DFT results

- In3AsTeSe2 (Cm), neutral In-site vacancy: r2SCAN+rVV10 net magnetic moment of the vacancy supercell relative to the pristine supercell 1 μB
- Tb4Pt3Cu (Pm), neutral Cu vacancy: r²SCAN (remark: 4f moments left out) net magnetic moment of the vacancy supercell relative to the pristine supercell 0.00 μB